compound & space group & case & method & result \\
\hline
ordered GeS$_{0.25}$Se$_{0.25}$Te$_{0.5}$ & No. 12 & at 3 GPa & DFT (LDA) & longest distance from Se to its first shell of neighbours 2.737 Å; change in volume -4.142 % \\
ordered Zn$_{0.5}$Hg$_{0.5}$Se$_{0.5}$Te$_{0.5}$ & No. 25 & -1% biaxial strain in the (100) plane & DFT-PBE & longest distance from Se to its first shell of neighbours 2.712 Å; strain normal to the (100) plane 0.836 % \\